DFT results

Mo₂TiVO₈ (space group Pmmm) by LDA -> spin polarization around the Fermi energy 17.12 %, maximum site-projected spin moment 1.083 μ_B
MgGdNi4 (space group F-43m) by LAK -> spin polarization around the Fermi energy -36.59 %, maximum site-projected spin moment 6.715 μ_B
Li₃Ni₃AgO₈ (space group R3̄m), +3% biaxial strain in the (0001) plane by PBEsol -> spin polarization around the Fermi energy 45.45 %, maximum site-projected spin moment 0.575 μ_B, strain energy 13.93 meV/atom, mean in-plane stress σ∥ (positive = tensile) 7.911 GPa
NiMn (space group P4/mmm) by LAK -> spin polarization around the Fermi energy -12.53 %
fcc Co by PBE (remark: doubtful) -> spin polarization around the Fermi energy -72.81 %
Pb₂RuSnO₆ (space group P4/mmm), at 15 GPa by PBE -> spin polarization around the Fermi energy 8.84 %
VSSe (space group P3m1) by r2SCAN -> spin polarization around the Fermi energy 28.70 %
Fe₂Co₃Ag₃ (space group P4mm), +1.5% uniaxial strain along [001] by PBE (remark: doubtful) -> spin polarization around the Fermi energy -51.84 %
KCuCrN2 (space group P-4m2), on the lattice of KCuWN2 by LAK -> spin polarization around the Fermi energy 100 %, maximum site-projected spin moment 2.845 μ_B
BaFe₂OS₂ (space group Pmmn) by PBEsol (remark: doubtful) -> spin polarization around the Fermi energy -46.82 %
AlRuO3 (space group Pm-3m) by r2SCAN (remark: not the ground state) -> spin polarization around the Fermi energy -96.66 %, modulus of rigidity (Hill average) 115.7 GPa, polycrystalline Young's modulus (Hill) 294.1 GPa, elastic constant C11 364.5 GPa, elastic constant C12 138.7 GPa, elastic constant C44 117.7 GPa
Rb₂AgTiF₆ (space group Fm3̄m) by PBEsol -> spin polarization around the Fermi energy 98.70 %, maximum site-projected spin moment 0.881 μ_B